Mg₆MnGa₂ (P-62m), (10-10)-oriented surface, 6.9 Å thick film by GGA-PBEsol (remark: not the ground state) → calculated band gap 0.00 eV
Zn₂Mo₃O₈ (P6₃mc), tungsten substitutional on zinc (WZn) (4-fold site), substitution level 1/4 by HSE06 (remark: doubtful: a label or description may not fit the structure that was computed) → calculated occupied-unoccupied gap 0.000 eV
Mg₃BePo₄ (P-43m) by GGA-PBEsol → formation energy from the elements -0.39 eV per atom
YAlO3 (Pnma), La substituting for Y, 1 in 8 by DSH → calculated largest energy gap near the Fermi level 8.641 eV, calculated occupied-unoccupied gap 8.641 eV
MgYHgTl (F-43m), (110)-oriented surface, 15.3 Å thick film by HSE06 → calculated band gap 0.00 eV
Pt₃In₄ (R-3m), neutral indium-on-platinum antisite defect (InPt) (next to 6 In and 2 Pt), 28-atom supercell, In-rich conditions by HSE06 (remark: doubtful: it includes the strain energy of another functional's geometry) → E_form -0.46 eV
Rh₂Pt₃ (I4/mmm), neutral vacancy on the rhodium sublattice (VRh), calculated in a cell of 45 atoms by GGA-PBEsol → density of states N(E) averaged over approximately EF ± 0.4 eV 1.530 states/eV per atom
Ba2PbSrO4 (Cmmm) by HSE06 → average volume per atom 19.3 A^3/atom
Sc₅AsSe₅ (C2/m) by mBEEF → density of states N(E) averaged over approximately EF ± 0.4 eV 0.334 states/eV per atom
Ag3Cu (P4/nmm), (100) surface, 8.5 Å film by r2SCAN+SOC → work function φ 4.26 eV
ordered In₀.₅Ga₀.₅P₀.₅As₀.₅ (P222₁), antimony substitutional on arsenic (SbAs), substitution level 1/8 by PET-OMat-S (machine-learned potential) → substitution energy E_sub 0.56 eV
Mg₃SeS₂ (Pm) by r2SCAN+rVV10 (remark: doubtful: it includes the strain energy of another functional's geometry) → formation energy from the elements -1.61 eV per atom